Computed values

Compound, Case, Method, Remark, Result
"SiOCH, modeled as methylated amorphous SiO2 with 2.8 Si-CH3 and 1.4 OH per nm²", "reaction [C2H3O2]* + Ru(acac)2(CO)2 → [C2H3O2]Ru(acac)2(CO)* + CO (Ru(acac)2(CO)2 = bis(acetylacetonato)dicarbonylruthenium) at a full inhibitor layer of acetic acid (bound by AcOH + OH* → C2H3O2* + H2O; 0.7 per nm²), 1.45 nm² supercell, gas pressure 10 Pa", transition-state theory on r2SCAN+rVV10, not checked against measurements; crowded by its periodic images; one patch of a glass that a learned potential made; the slab may have a lower form; with estimated vibrations, "log10 of the net rate per site in s⁻¹ at 150 °C, for this reaction in the absence of competing ones -27.1; log10 of the net rate per site in s⁻¹ at 250 °C, for this reaction in the absence of competing ones -22.5; log10 of the net rate per site in s⁻¹ at 350 °C, for this reaction in the absence of competing ones -19.4"
clean Cu(111), "reaction C2H5S2* → C2H5S* + S* at a full inhibitor layer of 1,2-ethanedithiol (bound by ethanedithiol → C2H5S2* + ½ H2; 6.1 per nm²), in-plane cell area 1.48 nm²", rev-vdW-DF2//r2SCAN+rVV10, r2SCAN+rVV10 missed its lab check on layers' densities and losses; the products may lie far above their lowest places, "E_rxn, adsorbed final state 0.68 eV"
surface-hydroxylated (-111)-oriented monoclinic HfO2 carrying 2.3 terminally bound and 2.3 bridged OH per nm², "reaction MoO2Cl2 → MoO2Cl* + Cl* at a full inhibitor layer of butanethiol (bound by BuSH + OH* → C4H9S* + H2O; 3.8 per nm²), in-plane cell area 1.31 nm²", HSE06-D3(BJ)//r2SCAN+rVV10, "not checked against measurements; the top may be a constrained point on the way into the layer; the top of the way in, as none of the reaction's own was located", TS energy relative to separated reactants -0.52 eV
clean TiN(100), "reaction [C6H6N]* + Mo(MeCp)(CO)2(NO) → [C6H6N]Mo(MeCp)(CO)(NO)* + CO (Mo(MeCp)(CO)2(NO) = dicarbonyl(methylcyclopentadienyl)(nitrosyl)molybdenum) at a full inhibitor layer of aniline (bound by aniline → C6H6N* + ½ H2; 4.5 per nm²), less one molecule per cell,, 1.78 nm² supercell, gas pressure 10 Pa", transition-state theory on rev-vdW-DF2//r2SCAN+rVV10, "not checked against measurements; from a constrained structure, not a true saddle; its electronic state is in doubt; with estimated vibrations", base-10 logarithm of the unimolecular rate constant from the adsorbed state in s⁻¹ at 250 °C -6.4
Cu2O(100) with 5.6×10¹⁴ cm⁻² bridging OH (copper native oxide model), "reaction O-H* + HfCl4 → O-HfCl3* + HCl at a full inhibitor layer of 3-hexyne (bound by hexyne + H* → C6H11*; 2.8 per nm²), in-plane cell area 1.43 nm²", optB88-vdW//r2SCAN+rVV10, not checked against measurements; a higher saddle may lie on the way; an unconfirmed saddle, "TS energy relative to separated reactants -0.26 eV; activation energy Ea referenced to the adsorbed state 0.80 eV; shift of the transition-state energy by the inhibitor, inhibited less uninhibited surface, each at its best site 0.42 eV"
"native oxide of Co metal (wurtzite CoO(0001) model, 5.7 bridging OH groups per nm²)", "reaction O-[C3H9Si]* + Hf(NMe2)4 → O-Hf(NMe2)3* + [C3H9Si]NMe2 (Hf(NMe2)4 = tetrakis(dimethylamido)hafnium) at a full inhibitor layer of (dimethylamino)trimethylsilane (bound by SiMe3(NMe2) + H* → SiC3H9* + C2H7N; 2.8 per nm²), less one molecule per cell,, in-plane cell area 1.40 nm²", r2SCAN+rVV10, -, reacting Si···N separation at the transition state 1.86 Å; reacting Hf···O separation at the transition state 2.04 Å; reacting Si···O separation at the transition state 2.22 Å; reacting Hf···N separation at the transition state 2.48 Å
"bare TaN(100) (cubic, distorted)", "reaction HfCpCl3 → C5H4Cl3Hf* + H* (by C-H scission, on the surface's metal atoms; HfCpCl3 = trichloro(cyclopentadienyl)hafnium), in-plane cell area 1.54 nm²", r2SCAN+rVV10, this method missed its lab check on barriers; its electronic state is in doubt; the ideal slab's distortion is peculiar to this cell, activation energy Ea referenced to the adsorbed state 1.18 eV
a-Al2O3 slab with 7.2 surface OH per nm², "reaction SiHCl3 → SiHCl2* + Cl* (with one of the surface's OH pulled off it and onto the Si, so that the unit has no bond to the surface), in-plane cell area 1.11 nm²", r2SCAN+rVV10, "not checked against measurements; a product has no bond to the surface, and might desorb; one patch of a glass that a learned potential made; other bonds change too; the slab has a lower form", "final-state energy with products adsorbed, relative to reactants at infinite separation -1.16 eV"
clean Ru(0001), "reaction C3H8ClSi* + H2O → SiMe3Cl + OH* at a full inhibitor layer of chlorotrimethylsilane (bound by SiMe3Cl → SiC3H8Cl* + ½ H2; 2.5 per nm²), in-plane cell area 1.57 nm²", r2SCAN+rVV10, this method missed its lab check on layers' densities and losses; other bonds change too; some of the layer's molecules broke further as it was packed, "final-state energy with products adsorbed, relative to reactants at infinite separation -1.20 eV; reaction energy including product desorption, relative to the separated reactants -0.38 eV; energy required to desorb the gaseous product 0.82 eV"
clean Co(0001), "reaction Ru(tmm)(CO)3 → C7H5O3Ru* + H* (by C-H scission; Ru(tmm)(CO)3 = tricarbonyl(trimethylenemethane)ruthenium) at a full inhibitor layer of butylphosphonic acid (bound by BuPO3H2 → PC4H10O3* + ½ H2; 5.4 per nm²), less one molecule per cell,, 1.47 nm² supercell, gas pressure 10 Pa", transition-state theory on rev-vdW-DF2//r2SCAN+rVV10, "not checked against measurements; an unconfirmed saddle; the inhibitors move aside, over an unknown barrier; the top may be a constrained point on the way into the layer; with estimated vibrations", "base-10 logarithm of the unimolecular rate constant from the adsorbed state in s⁻¹ at 250 °C -11.3; log10 of the reverse rate constant in s⁻¹ at 250 °C 11.1; base-10 logarithm of the reactive sticking coefficient, 250 °C -24.3"
"bare NiSi(010) surface, indexed in Pnma with b as the shortest axis", "reaction MoO2Cl2 → MoO2Cl* + Cl*, 1.13 nm² supercell, gas pressure 10 Pa", transition-state theory on optB88-vdW//r2SCAN+rVV10, r2SCAN+rVV10 missed its lab check on sticking probabilities; a higher saddle may lie on the way; its electronic state is in doubt; the path was followed in a higher electronic state; the saddle may be that of another motion; the slab has a lower form, log10 of the reverse rate constant in s⁻¹ at 250 °C -1.0
"Si(100)-(2×1):NH2,H (one pair per dimer, NH2 confined to one side of the dimer row)", "reaction N-H* + MoCl5 → N-MoCl4* + HCl, 1.18 nm² supercell, gas pressure 10 Pa", transition-state theory on optB88-vdW//r2SCAN+rVV10, r2SCAN+rVV10 missed its lab check on sticking probabilities; a higher saddle may lie on the way; the saddle covers only part of the step; the saddle may be that of another motion, "base-10 logarithm of the reactive sticking coefficient, 250 °C 0.0"
"disordered RuO2 layer on Ru(0001), with 3.8 OH per nm² (a model of ruthenium's native oxide), carrying the product of O-H* + Ru(tmm)(CO)3 → O-Ru(CO)3(tmm·H)*", "reaction Ru(CO)3(tmm·H)* + H2 → RuH(CO)3* + tmm·H2, 1.57 nm² cell", r2SCAN+rVV10, one patch of a glass that a learned potential made, "Bader atomic charge of the Ru atom taking part in the reaction, at the transition state 1.10 e; Bader atomic charge of the C atom taking part in the reaction, at the transition state -0.14 e"
"hydroxylated monoclinic ZrO2(-111), with 4.5 bridging OH per nm², carrying the product of O-H* + Ru(PhEt)(Et-chd) → O-Ru(PhEt)(Et-chd·H)*", "reaction Ru(PhEt)(Et-chd·H)* + H2 → RuH(PhEt)(Et-chd·H)* + H* (with that H on an atom that held the fragment), in-plane cell area 1.33 nm²", rev-vdW-DF2//r2SCAN+rVV10, not checked against measurements; the reference surface relaxed to a lower form; the surface rearranged as it relaxed, "ΔE, separated reactants → adsorbed products, annealed surface -0.12 eV"
clean W(110), "reaction MoCl5 → MoCl4* + Cl* at a full inhibitor layer of butanal (bound by butanal → C4H7O* + ½ H2; 4.0 per nm²), less one molecule per cell,, 1.48 nm² supercell, gas pressure 10 Pa", transition-state theory on optB88-vdW//r2SCAN+rVV10, "not checked against measurements; other bonds change too; the inhibitors move aside, over an unknown barrier; with estimated vibrations", "Arrhenius activation energy at 400 °C, relative to the adsorbed state 0.83 eV; base-10 logarithm of the unimolecular rate constant from the adsorbed state in s⁻¹ at 400 °C 7.0; log10 of the reverse rate constant in s⁻¹ at 400 °C 12.6; lg(rf / s⁻¹) per site, reverse reaction excluded, T = 400 °C 4.1"
clean Mo(110), "reaction WCl5 → WCl4* + Cl*, in-plane cell area 1.12 nm²", RPBE//r2SCAN+rVV10, r2SCAN+rVV10 missed its lab check on barriers; a lower path may exist; a structure isn't fully relaxed, activation energy Ea referenced to the adsorbed state 0.03 eV; TS energy relative to separated reactants -3.51 eV
"Si0.5Ge0.5(100) carrying OH on the Si and H on the Ge of each dimer, alternately on either side of the row", "reaction MoOCl4 → MoOCl3* + Cl* (opening one of the surface's Si-Ge bonds), 1.22 nm² supercell, gas pressure 10 Pa", transition-state theory on HSE06-D3(BJ)//r2SCAN+rVV10, "r2SCAN+rVV10 missed its lab check on sticking probabilities; a lower path may exist; an electron probably moves on adsorption; one random arrangement of the alloy; the product can fall back, so it assumes a further step that takes 1 s; the saddle covers only part of the step; the saddle may be that of another motion; with estimated vibrations", "log10 of the net rate per site in s⁻¹ at 150 °C, for this reaction in the absence of competing ones -1.9; log10 of the net rate per site in s⁻¹ at 250 °C, for this reaction in the absence of competing ones -1.8; log10 of the net rate per site in s⁻¹ at 350 °C, for this reaction in the absence of competing ones -1.7; log10 of the net rate per site in s⁻¹ at 450 °C, for this reaction in the absence of competing ones -1.8"
"a-Si2N2O (NH2: 1.7 nm⁻², OH: 3.4 nm⁻², NH: 3.4 nm⁻²)", "MoCl5 adsorbed, in-plane cell area 1.18 nm²", transition-state theory on optB88-vdW//r2SCAN+rVV10, not checked against measurements; includes a surface proton's move; one patch of a glass that a learned potential made; the slab has a lower form, Arrhenius activation energy for molecular desorption (250 °C) 1.36 eV; log10 k_des (k_des in s⁻¹) for desorption of the intact molecule at 150 °C 2.5; log10 k_des (k_des in s⁻¹) for desorption of the intact molecule at 250 °C 5.6; log10 k_des (k_des in s⁻¹) for desorption of the intact molecule at 350 °C 7.7; log10 k_des (k_des in s⁻¹) for desorption of the intact molecule at 450 °C 9.2
amorphous Si3N4 surface with 4.3 NH2 nm⁻² and 4.3 NH nm⁻², "reaction [C6H5O]* + Hf(NMe2)4 → NMe2* + [C6H5O]Hf(NMe2)3 (Hf(NMe2)4 = tetrakis(dimethylamido)hafnium) at a full inhibitor layer of phenol (bound by phenol → C6H5O* + H*; 1.7 per nm²), less one molecule per cell,, in-plane cell area 1.16 nm²", ωB97M-V//r2SCAN+rVV10, not checked against measurements; its edge-sharing tetrahedra may be unusually reactive; one patch of a glass that a learned potential made; the slab has a lower form, "final-state energy with products adsorbed, relative to reactants at infinite separation -1.54 eV; reaction energy including product desorption, relative to the separated reactants -0.12 eV"